DFT results

At the r2SCAN level, YAg5 (C2/m) shows a mean distance from the Y site to its 12 nearest neighbours of 3.055 Å.